Calculated properties

According to r²SCAN, a Si dangling bond (backed by two Si and one Ge) with added NH2 near the interface of SiO2 on Si0.5Ge0.5(001) strained to Si (within Si0.5Ge0.5, 0.8 Å from interface no. 2) (remark: one site in one model; shallow levels aren't counted; a lower structure may be missing; its depth differs with its charge) has an equilibrium defect charge state across the full band gap of Si0.5Ge0.5 of 0.00 e.